According to DFT-HSE06, a defect pair of Ge on a lattice site and a single vacancy (Ge_Si–V_Si) in Si-I (charge -1, spin 3/2, about C3v symmetry, nucleus: Si with 4 Si at 2.36 to 2.37 Å, 3.94 Å from the atom with the most spin, mean of 3 alike) (remark: the ground state is unsure) has a net spin on the atom (in its Voronoi cell) of 0.034 electrons, a net s spin on the atom (in its PAW sphere) of 0.003 electrons, a net p spin on the atom (in its PAW sphere) of 0.012 electrons and a net d spin on the atom (in its PAW sphere) of 0.001 electrons. At the PBEsol on HSE06 geometries level, a defect pair of B replacing Si and interstitial C (B_Si–C_i) in 4H-SiC (4H polytype, charge 0, spin 1/2, on the hexagonal site of Si, about Cs symmetry, nucleus: Si with 4 C at 1.86 to 1.89 Å, 2.65 Å from the atom with the most spin, mean of 2 alike) shows a net spin on the atom (in its Voronoi cell) of 0.033 electrons.